{"formula": "PtCuAl3", "sg": "P-3m1", "case": "substitutional Pb on the Al site (next to 6 Al, 1 Cu and 4 Pt), substituted fraction x = 1/18", "xc": "GGA-PBEsol", "remark": "doubtful: it includes the strain energy of another functional's geometry", "substitution energy [eV]": 2.60}
{"formula": "TaWMo3P5", "sg": "P3m1", "case": "substitutional As on the P site (site 4 of 5), substituted fraction x = 1/20", "xc": "LAK", "remark": "doubtful: it includes the strain energy of another functional's geometry", "substitution energy [eV]": 0.94}
{"formula": "Th2N2Se", "sg": "I4/mmm", "case": "substitutional P on the Se site, substituted fraction x = 1/5", "xc": "GGA-PBEsol", "substitution energy [eV]": 2.66}
{"formula": "Ge3Si", "sg": "P-6m2", "case": "substitutional Ga on the Si site, substituted fraction x = 1/8", "xc": "PET-OMAD-S (machine-learned potential)", "substitution energy [eV]": 0.03}
{"formula": "WMoSe3Te", "sg": "P3m1", "case": "substitutional As on the Te site (next to 3 Mo), substituted fraction x = 1/6", "xc": "SevenNet-0 (machine-learned potential)", "remark": "doubtful: it includes the strain energy of another functional's geometry", "substitution energy [eV]": 0.16}
{"formula": "KNaSe", "sg": "F-43m", "case": "Sb substituting for Se, 1 in 8", "xc": "revPBE+D3(BJ)", "remark": "doubtful: it includes the strain energy of another functional's geometry", "substitution energy [eV]": 3.23}
{"formula": "gallium monoselenide", "case": "substitutional Ge on the Ga site in a sheet, substituted fraction x = 1/18", "xc": "PBEsol+D3(BJ)", "remark": "doubtful: it includes the strain energy of another functional's geometry", "substitution energy [eV]": 1.71}
{"formula": "WMoSe2Te2", "sg": "P-6m2", "case": "I substituting for Se, 1 in 8", "xc": "GGA-PBE", "remark": "doubtful: it includes the strain energy of another functional's geometry", "substitution energy [eV]": 1.88}
{"formula": "manganous sulfide", "sg": "R-3m", "case": "substitutional N on the S site, substituted fraction x = 1/14", "xc": "SevenNet-l3i5 (machine-learned potential)", "substitution energy [eV]": 1.58}
{"formula": "rhombohedral Sb", "sg": "R-3m", "case": "Cd substituting for Sb, 1 in 32", "xc": "GGA-PBEsol", "substitution energy [eV]": 0.42}
{"formula": "titanium(III) nitride", "sg": "P63/mmc", "case": "substitutional O on the N site, substituted fraction x = 1/18", "xc": "GGA-PBEsol", "substitution energy [eV]": -1.85}
{"formula": "Ti3NbAl2C2", "sg": "P3m1", "case": "substitutional S on the C site (next to 3 Nb and 3 Ti), substituted fraction x = 1/8", "xc": "SevenNet-l3i5 (machine-learned potential)", "substitution energy [eV]": 0.19}
{"formula": "MoNbTe4", "sg": "P-6m2", "case": "substitutional vanadium on the Mo site, substituted fraction x = 1/4", "xc": "PET-MAD-S 1.6 (machine-learned potential)", "remark": "doubtful: it includes the strain energy of another functional's geometry", "substitution energy [eV]": -0.22}
{"formula": "NiSi2", "sg": "Fm-3m", "case": "As substituting for Si, 1 in 16", "xc": "PET-MAD-S 1.6 (machine-learned potential)", "substitution energy [eV]": 1.24}
{"formula": "Ti3Ni4", "sg": "R-3", "case": "substitutional Cu on the Ni site (12-fold site), substituted fraction x = 1/16", "xc": "r²SCAN", "remark": "doubtful: it includes the strain energy of another functional's geometry", "substitution energy [eV]": 0.61}
{"formula": "WOs2Al", "sg": "Fm-3m", "case": "Pb substituting for Al, 1 in 8", "xc": "r²SCAN", "remark": "doubtful: it includes the strain energy of another functional's geometry", "substitution energy [eV]": 4.93}
{"formula": "ZrSiS", "sg": "Cmme", "case": "P substituting for S, under +1.6% of biaxial strain in the (110) plane, 1 in 8", "xc": "SevenNet-l3i5 (machine-learned potential)", "substitution energy [eV]": 1.00}
{"formula": "ε-Ag3Sn", "sg": "Pmmn", "case": "substitutional Cd on the Ag site (site 2 of 2), substituted fraction x = 1/24", "xc": "WC", "remark": "doubtful: it includes the strain energy of another functional's geometry", "substitution energy [eV]": 0.09}
{"formula": "LaRu4P12", "sg": "Im-3", "case": "Ir substituting for Ru, 1 in 8", "xc": "GGA-PBEsol", "substitution energy [eV]": -0.88}
{"formula": "β-gallium sesquioxide", "sg": "C2/m", "case": "substitutional N on the O site (site 3 of 3), substituted fraction x = 1/18", "xc": "PBE+D3", "remark": "doubtful: it includes the strain energy of another functional's geometry", "substitution energy [eV]": 4.54}
{"formula": "InGaMgO4", "sg": "R3m", "case": "substitutional Pb on the In site, substituted fraction x = 1/4", "xc": "GGA-PBEsol", "substitution energy [eV]": 2.24}
{"formula": "Sn2S3Te", "sg": "R-3m", "case": "substitutional P on the Te site, substituted fraction x = 1/4", "xc": "GGA-PBEsol", "substitution energy [eV]": 1.28}
{"formula": "Al2PAs", "sg": "R3m", "case": "Zn substituting for Al (next to 1 As and 3 P), under +4.5% of biaxial strain in the (0001) plane ({111} on the underlying cubic axes), 1 in 14", "xc": "GGA-PBE", "remark": "doubtful: it includes the strain energy of another functional's geometry", "substitution energy [eV]": 1.38}
{"formula": "MgCd4ZnS6", "sg": "P3m1", "case": "substitutional Ag on the Cd site (site 3 of 4), substituted fraction x = 1/16", "xc": "GGA-PBEsol", "substitution energy [eV]": 1.91}